## SrCa₂I₆ in #174
DFT-LDA results
average electron effective mass: 0.47 m_e

## Li₂TeSeO₆F₂ in #8
r²SCAN+D3(BJ) results
average electron effective mass: 0.87 m_e

## BaP2O6 in P-31m
r²SCAN+D4 results
average electron effective mass: 0.64 m_e

## RbCu₃Se₂ in #164
DFT-LDA results
remark: doubtful: it relaxed to a cell whose proportions differ from the given one's by over 8%
average electron effective mass: 0.49 m_e